First-principles data

Rh(C2H4)2Cp adsorbed on Rh(111) precovered with 5.7 NH per nm², 1.57 nm² cell; r²SCAN+rVV10//rev-vdW-DF2 (remark: the same calculation in rev-vdW-DF2 missed its lab check on clean surfaces; the slab's lower magnetic state isn't used); formation energy (against Rh(C2H4)2Cp(g)): -1.06 eV
MoOI4 on the Mo/Si-terminated (110) surface of tetragonal MoSi2; rev-vdW-DF2; shortest interfacial Mo–Si bond, adsorbate Mo to surface Si: 2.47 Å; shortest Mo-Mo bond length at the adsorbate/surface interface: 2.75 Å; shortest interfacial I–Mo bond, adsorbate I to surface Mo: 2.79 Å; shortest interfacial I–Si bond, adsorbate I to surface Si: 2.94 Å; shortest interfacial O–Si bond, adsorbate O to surface Si: 1.74 Å; shortest interfacial O–Mo bond, adsorbate O to surface Mo: 2.08 Å
reaction 9/2 [Cu(Me-amd)]2(g) + 13 Al(CH3)3(g) → Cu9Al4(s) + 9 Al(Me-amd)(CH3)2(g) + 21 CH3(g), Me-amd: N,N'-dimethylacetamidinate; ωB97M(2) with measured sublimation enthalpies and rev-vdW-DF2's formation energy of the solid (remark: the same calculation in ωB97M-V missed its lab check); reaction enthalpy at 298 K: 19.01 eV
clean (100) surface of TiN, reaction Ru(EtCp)2 → C14H17Ru* + H* (by C-H scission, on the surface's metal atoms; Ru(EtCp)2 = bis(ethylcyclopentadienyl)ruthenium) at a full inhibitor layer of trimethoxy(propyl)silane (bound by Si(nPr)(OMe)3 → SiC5H13O2* + CH3O*; 1.7 per nm²), less one molecule per cell,, in-plane cell area 1.78 nm², pressure of the gas 10 Pa; transition-state theory on optB88-vdW//r²SCAN+rVV10 (remark: not checked against measurements; a higher saddle may lie on the way; assumes that the H is carried off; from a constrained structure, not a true saddle; its electronic state is in doubt; other bonds change too; with estimated vibrations); log10 of the net rate per site in s⁻¹ at 150 °C, for this reaction in the absence of competing ones: -1.2; log10 of the net rate per site in s⁻¹ at 250 °C, for this reaction in the absence of competing ones: -1.2; log10 of the net rate per site in s⁻¹ at 350 °C, for this reaction in the absence of competing ones: -1.2
AlCu3 in Pmmn, Al-rich by 0.2 at.%, lattice parameter a smaller than b; r²SCAN + dilute-defect thermodynamics (remark: this method missed its lab check on diffusion in compounds; a lower path may exist); total effective activation energy Q_a for diffusion parallel to the a axis by the Al antisite/vacancy defect pair at 300 °C, sum of formation and migration terms: 1.77 eV; Q_eff for a-axis diffusion via divacancies at 300 °C, E_f + E_m: 3.52 eV
InGaZnO4 in the R3m structure with 25% Ta occupancy of the In positions (dopant density 3.1×10²¹ cm⁻³), gallium and zinc occupying different crystal layers, neutral dopant superlattice, r2SCAN cell parameters of the undoped host, SOC excluded; LAK on r²SCAN geometries (remark: not checked against measurements); majority-spin energy shift due to doping of the lowest-lying state of the split conduction band bottom: -0.010 eV; spectral weight of the lowest level arising from conduction-band-edge splitting in the majority-spin channel: 89 %; shift ΔE of the second-lowest CBM-derived majority-spin level upon doping: 0.980 eV; spectral weight of the second-lowest level into which the conduction band edge splits (majority spin): 9 %
HZO in P-1, Na on the Hf site (Na_Hf), ordered phase of the alloy; r²SCAN with HSE06 band edges + a polaron self-interaction correction (remark: a charge may not be stable; the host's gap may be too narrow; the carriers probably lie mostly on the host's atoms); E(-/2-) - E_VBM: 1.44 eV; E_CBM - E(-/2-): 3.94 eV; E(2-/3-) - E_VBM: 1.53 eV; E_CBM - E(2-/3-): 3.85 eV
ruthenium solute at the Σ11[1-10](332) symmetrical tilt grain boundary in face-centered cubic copper, solute swapped for a Cu atom 0.7 Å from the plane of the boundary, one per 1.20 nm² of boundary area; r2SCAN meta-GGA (remark: this method missed its lab check); solute binding energy relative to a substitutional site in bulk Cu, negative if bound: 0.01 eV